crystal & space group & case & method & result \\
\hline
Sn7SiC8 & P3m1 & on the lattice of Ge7SiC8 & rev-vdW-DF2 & ⟨dNN⟩ 1.963 angstrom; first-shell ⟨d⟩ at the Sn site 2.063 angstrom \\
CdO & F4̄3m, no. 216 & +1% biaxial strain in the (110) plane & DFT-PBEsol & E(ε) − E(0) 0.999 meV/atom; avg. in-plane stress (+ = tension) 1.103 GPa \\
MoN₄Ti₂Zr & R3m, no. 160 & +2.25% shear strain between [0001] and [1-100] & DFT (r2SCAN) & average DOS within approximately ±0.2 eV of the Fermi level 0.446 states/eV per atom \\
ClCsF₂Tl & Imm2, no. 44 & - & DFT-PBE & E_form -1.94 eV/atom \\